DFT results

monoclinic NiTlTe [C2/m] (at the lattice parameters of NiTlSe) was studied in r²SCAN, where its average nearest-neighbor distance equals 2.549 Å and its ⟨d⟩ from the Te site to its 3 NNs equals 2.466 Å.
monoclinic Sr2UCu2S5 [C2/m] (under +4.5% shear between [001] and [010]) was studied in PBEsol, where its average nearest-neighbor distance equals 2.450 Å, its shortest Sr–neighbor distance in the first coordination shell equals 2.899 Å and its maximum first-shell bond length around strontium equals 3.622 Å.
Within PBEsol, Mg2MnSe3 [Imm2] (spins up-up-down) is found to have an average nearest-neighbor distance of 2.525 Å.
rhombohedral ScHf2Ru9 [R-3m] (at the lattice parameters of ScHf2Fe9) was studied in r²SCAN, where its average nearest-neighbor distance equals 2.512 Å and its first-shell ⟨d⟩ at the Ru site equals 2.469 Å.
monoclinic Cu2GeSe3 [Cc] (+1% [100] uniaxial strain, lateral dimensions fixed) was studied in PBEsol, where its average nearest-neighbor distance equals 2.384 Å, its shortest Se–neighbor distance in the first coordination shell equals 2.378 Å and its maximum first-shell bond length around selenium equals 2.510 Å.
Within PBEsol, Mg3Cd3S4Se2 [P3m1] (on the lattice of Mg3Zn3S4Se2) is found to have an average nearest-neighbor distance of 2.407 Å and a ⟨d⟩ from the Cd site to its 4 NNs of 2.455 Å.
tetragonal Sn3CGe2 [P-4m2] (+1.5% [001] uniaxial strain, lateral dimensions fixed) was studied in r²SCAN, where its average nearest-neighbor distance equals 2.473 Å, its shortest Sn–neighbor distance in the first coordination shell equals 2.341 Å and its maximum first-shell bond length around tin equals 2.615 Å.
MnV2S2Se2 [C2/m] (spins up-up-down) was studied in PBEsol, where its average nearest-neighbor distance equals 2.380 Å.